{"formula": "(1 1 0) tetragonal Hf2MnIr surface", "sg": "P4/mmm", "case": "9.0 Å thick", "xc": "PBEsol+DMFT", "largest lasting magnetic moment of any d shell in the paramagnetic regime [μB]": 2.977, "largest instantaneous d-shell magnetic moment [μB]": 3.253}
{"formula": "tetragonal FeGa3", "sg": "P4_2/mnm", "xc": "PBEsol+DMFT", "largest lasting magnetic moment of any d shell in the paramagnetic regime [μB]": 0.027, "largest instantaneous d-shell magnetic moment [μB]": 1.639}
{"formula": "full-Heusler Co2FeAl", "xc": "PBEsol+DMFT", "largest lasting magnetic moment of any d shell in the paramagnetic regime [μB]": 2.546, "largest instantaneous d-shell magnetic moment [μB]": 2.762}
{"formula": "orthorhombic TiTaMo4", "sg": "Cmmm", "xc": "PBEsol+DMFT", "largest lasting magnetic moment of any d shell in the paramagnetic regime [μB]": 0.079, "largest instantaneous d-shell magnetic moment [μB]": 1.746}
{"formula": "rhombohedral MnSnIn4S8", "sg": "R3m", "case": "V_In^× (6-fold site), 28-atom supercell", "xc": "PBEsol+DMFT", "remark": "not the ground state", "largest lasting magnetic moment of any d shell in the paramagnetic regime [μB]": 3.897, "largest instantaneous d-shell magnetic moment [μB]": 4.022}
{"formula": "monoclinic FeNbO4", "sg": "C2/m", "xc": "PBEsol+DMFT", "remark": "not the ground state", "largest lasting magnetic moment of any d shell in the paramagnetic regime [μB]": 4.692, "largest instantaneous d-shell magnetic moment [μB]": 4.722}
{"formula": "hexagonal RuCo5Cu2", "sg": "P-6m2", "case": "Mn_Co (site 2 of 3), Mn doping level: 20%", "xc": "PBEsol+DMFT", "largest lasting magnetic moment of any d shell in the paramagnetic regime [μB]": 0.724, "largest instantaneous d-shell magnetic moment [μB]": 2.220}
{"formula": "MoMn2Al", "case": "(110) film, about 8 Å thick, with Ga for the outermost Al", "xc": "PBEsol+DMFT", "largest lasting magnetic moment of any d shell in the paramagnetic regime [μB]": 1.827, "largest instantaneous d-shell magnetic moment [μB]": 2.644, "quasiparticle mass enhancement 1/Z": 2.834}
{"formula": "InN", "case": "Co_In, 1 out of 18", "xc": "PBEsol+DMFT", "largest lasting magnetic moment of any d shell in the paramagnetic regime [μB]": 3.621, "largest instantaneous d-shell magnetic moment [μB]": 3.672}
{"formula": "orthorhombic YMnGe", "sg": "Pnma", "case": "Fe_Mn, 1 out of 8", "xc": "PBEsol+DMFT", "largest lasting magnetic moment of any d shell in the paramagnetic regime [μB]": 3.117, "largest instantaneous d-shell magnetic moment [μB]": 3.366}
{"formula": "CaCuO2", "sg": "P4/mmm", "case": "W substituting for Ca, 12.5% W", "xc": "PBEsol+DMFT", "largest lasting magnetic moment of any d shell in the paramagnetic regime [μB]": 0.039, "largest instantaneous d-shell magnetic moment [μB]": 0.513}
{"formula": "(0 0 1) orthorhombic MnTiO3 surface", "sg": "Pnma", "case": "10.2 Å thick", "xc": "PBEsol+DMFT", "remark": "not the ground state", "largest lasting magnetic moment of any d shell in the paramagnetic regime [μB]": 4.844, "largest instantaneous d-shell magnetic moment [μB]": 4.860}
{"formula": "cubic MoCu3Te4", "sg": "P-43m", "case": "V_Te^×, 32-atom supercell", "xc": "PBEsol+DMFT", "largest lasting magnetic moment of any d shell in the paramagnetic regime [μB]": 0.721, "largest instantaneous d-shell magnetic moment [μB]": 1.956}
{"formula": "(0 0 1) tetragonal CaCoF4 surface", "sg": "I4_1/a", "case": "5.5 Å thick", "xc": "PBEsol+DMFT", "largest lasting magnetic moment of any d shell in the paramagnetic regime [μB]": 2.933, "largest instantaneous d-shell magnetic moment [μB]": 2.945}
{"formula": "orthorhombic ScMnAlS4", "sg": "Imma", "case": "V_Sc^×, 28-atom supercell", "xc": "PBEsol+DMFT", "largest lasting magnetic moment of any d shell in the paramagnetic regime [μB]": 4.323, "largest instantaneous d-shell magnetic moment [μB]": 4.406}
{"formula": "(1 0 0) orthorhombic VPd surface", "sg": "Pnma", "case": "4.6 Å thick", "xc": "PBEsol+DMFT", "largest lasting magnetic moment of any d shell in the paramagnetic regime [μB]": 0.328, "largest instantaneous d-shell magnetic moment [μB]": 1.896, "quasiparticle mass enhancement 1/Z": 1.277}
{"formula": "Ba3MnGe2O8", "sg": "P-3m1", "xc": "PBEsol+DMFT", "largest lasting magnetic moment of any d shell in the paramagnetic regime [μB]": 4.836, "largest instantaneous d-shell magnetic moment [μB]": 4.853}
{"formula": "orthorhombic CaMoO3", "sg": "Pnma", "case": "Sb_Ca, Sb doping level: 25%", "xc": "PBEsol+DMFT", "largest lasting magnetic moment of any d shell in the paramagnetic regime [μB]": 1.505, "largest instantaneous d-shell magnetic moment [μB]": 2.176}
{"formula": "cubic TiCu2", "sg": "Fd-3m", "xc": "PBEsol+DMFT", "largest lasting magnetic moment of any d shell in the paramagnetic regime [μB]": 0.956, "largest instantaneous d-shell magnetic moment [μB]": 1.857}
{"formula": "Ta3V2CN4", "sg": "P-6m2", "case": "Zr substituting for Ta (site 1 of 2), 1 in 12", "xc": "PBEsol+DMFT", "largest lasting magnetic moment of any d shell in the paramagnetic regime [μB]": 0.237, "largest instantaneous d-shell magnetic moment [μB]": 1.732}
{"formula": "hexagonal Ti4CrAlN2", "sg": "P-6m2", "xc": "PBEsol+DMFT", "largest lasting magnetic moment of any d shell in the paramagnetic regime [μB]": 2.998, "largest instantaneous d-shell magnetic moment [μB]": 3.439}
{"formula": "cubic Mo3Ir", "sg": "Pm-3n", "xc": "PBEsol+DMFT", "largest lasting magnetic moment of any d shell in the paramagnetic regime [μB]": 0.122, "largest instantaneous d-shell magnetic moment [μB]": 1.768}
{"formula": "hexagonal MoAl5", "sg": "P6_322", "case": "W_Mo, 1 out of 6", "xc": "PBEsol+DMFT", "largest lasting magnetic moment of any d shell in the paramagnetic regime [μB]": 0.018, "largest instantaneous d-shell magnetic moment [μB]": 1.727}
{"formula": "RhPdNiAl", "sg": "F-43m", "xc": "PBEsol+DMFT", "largest lasting magnetic moment of any d shell in the paramagnetic regime [μB]": 0.728, "largest instantaneous d-shell magnetic moment [μB]": 1.135}